First-principles data

* V2CGe (P63/mmc): WC atomic volume 11.7 Å3/atom
* Cs2NaAlBrF5 (I4mm): DFT (LDA) atomic volume 18.8 Å3/atom
* ScPtAs (F-43m): PET-OMAD-S (machine-learned potential) atomic volume 18.9 Å3/atom
* Po3SeS5 (P1): HSE06+D3(BJ) atomic volume 25.4 Å3/atom